Simulation summary

compound & space group & system & theory & result \\
\hline
ordered Al$_{0.8}$Ga$_{0.2}$Sb & I$\bar{4}$, #82 & - & r²SCAN & E$_{form}$ -0.3 eV/atom \\
C$_{5}$H$_{6}$N$_{2}$O$_{5}$ & P$\bar{1}$, #2 & at 2 GPa & HSE06+D3 & theoretical band gap 3.5 eV \\